First-principles data

With r2SCAN, we obtain for K6NaF8 in P-31m a shortest Na–F distance of 2.37 angstrom and a shortest K–F distance of 2.58 angstrom. Calculations on RbCrGeSe3 in P21/m with r2SCAN+rVV10 yield a shortest Ge–Se distance of 2.43 angstrom, a shortest Cr–Se distance of 2.50 angstrom and a shortest Rb–Se distance of 3.39 angstrom.